Computed values

Zn$_2$SnSiO$_6$ [R3], Si$_{i}^{0}$ center, pure-element reservoirs, 40-atom supercell
functional: PET-OMat-S (machine-learned potential)
energy of formation: 3.27 eV

indium aluminum antimonide InAl$_2$Sb$_3$ [Cm], V$_{In}^{0}$ center, pure-element reservoirs, 30-atom supercell
functional: PET-OMat-S+D3(BJ) (machine-learned potential)
energy of formation: 2.24 eV

In3AlO6 [R3], neutral Al interstitial, 40-atom cell, from the pure elements
functional: RPBE+D3
remark: doubtful: it includes the strain energy of another functional's geometry
energy of formation: 1.33 eV

tantalum tungsten silicide TaW$_2$Si$_6$ [C2/m], V$_{W}^{0}$ center, pure-element reservoirs, 27-atom supercell
functional: r2SCAN meta-GGA
energy of formation: 3.82 eV

InAlAsBi [Pm], In$_{Al}^{0}$ center (site 1 of 2), pure-element reservoirs, 32-atom supercell
functional: MACE-MPA-0 (machine-learned potential)
energy of formation: 0.05 eV

Sn$_2$S$_2$SeTe [P1], V$_{Se}^{0}$ center (site 1 of 2), pure-element reservoirs, 24-atom supercell
functional: rVV10
energy of formation: 0.88 eV

fluorite calcium fluoride, Cu$_{i}^{0}$ center, 24-atom cell, Ca-rich growth conditions
functional: PET-OMat-S (machine-learned potential)
energy of formation: 5.25 eV

fcc palladium, H$_{i}^{0}$ center, pure-element reservoirs, 27-atom supercell
functional: DFT (PBEsol)
energy of formation: -0.30 eV

Al$_5$PAs$_3$Sb [P1], Al$_{i}^{0}$ center, pure-element reservoirs, 30-atom supercell
functional: r2SCAN meta-GGA
energy of formation: 3.48 eV

Ge$_3$Si$_3$N$_8$ [P31c], Ge$_{i}^{0}$ center, pure-element reservoirs, 28-atom supercell
functional: DFT-LDA
remark: doubtful: it includes the strain energy of another functional's geometry
energy of formation: 3.98 eV

cadmium zinc indium oxide CdZnIn$_4$O$_8$ [F$\bar{4}$3m], Cd$_{i}^{0}$ center, pure-element reservoirs, 28-atom supercell
functional: MACE-MPA-0+D3(BJ) (machine-learned potential)
energy of formation: 2.64 eV

BiSb$_3$SeTe$_5$ [Cm], V$_{Sb}^{0}$ center (site 3 of 3), pure-element reservoirs, 30-atom supercell
functional: PBE+D3(BJ)
energy of formation: 1.76 eV

FeSi-type ruthenium monosilicide [P2$_1$3], V$_{Si}^{0}$ center, 32-atom cell, Si-rich growth conditions
functional: DFT (PBEsol)
energy of formation: 3.23 eV

LiMg2Pt [Fm-3m], neutral Mg vacancy, 32-atom cell, from the pure elements
functional: r2SCAN meta-GGA
energy of formation: 1.27 eV

Pt$_3$S$_2$Se$_4$ [P$\bar{3}$m1], V$_{Se}^{0}$ center (site 1 of 2), pure-element reservoirs, 36-atom supercell
functional: PET-OMat-S (machine-learned potential)
remark: doubtful: it includes the strain energy of another functional's geometry
energy of formation: 1.59 eV

rhombohedral antimony selenide [R$\bar{3}$m], V$_{Sb}^{0}$ center, 35-atom cell, Se-rich growth conditions
functional: PBE+D3(BJ)
energy of formation: 1.21 eV

AlB$_2$N$_2$P [Cm], V$_{P}^{0}$ center, pure-element reservoirs, 36-atom supercell
functional: SCAN
remark: doubtful: it includes the strain energy of another functional's geometry
energy of formation: 3.33 eV

Sn$_2$CSi$_5$ [Cmm2], V$_{Sn}^{0}$ center, pure-element reservoirs, 32-atom supercell
functional: PET-OMAD-S (machine-learned potential)
energy of formation: 1.63 eV

Pt$_2$Ni$_2$SiGe$_3$ [Pm], V$_{Pt}^{0}$ center (next to 4 Ge, 4 Ni and 2 Si), pure-element reservoirs, 32-atom supercell
functional: r2SCAN+rVV10
remark: doubtful: it includes the strain energy of another functional's geometry
energy of formation: 1.89 eV

hexagonal VWS4 [P-6m2], point defect Vac_S[0] (next to 3 W), relative to the pure elements, supercell of 24 atoms
functional: PBE+D3(BJ)
energy of formation: 3.49 eV

intermetallic TiW$_7$ [P2/m], Ti$_{W}^{0}$ center (site 2 of 4), 32-atom cell, Ti-rich growth conditions
functional: DFT (PBE)
energy of formation: 0.01 eV

Nb$_2$OC [Imm2], V$_{Nb}^{0}$ center (next to 4 C and 2 O), pure-element reservoirs, 36-atom supercell
functional: r2SCAN meta-GGA
energy of formation: 4.04 eV

PtPd3SiGe3 [Pm], neutral Si vacancy, 32-atom cell, from the pure elements
functional: DFT (PBE)
energy of formation: 1.16 eV

aluminum zirconium carbide Al$_4$Zr$_2$C$_5$ [R$\bar{3}$m], V$_{Zr}^{0}$ center, pure-element reservoirs, 33-atom supercell
functional: PET-MAD-S 1.6 (machine-learned potential)
energy of formation: 8.56 eV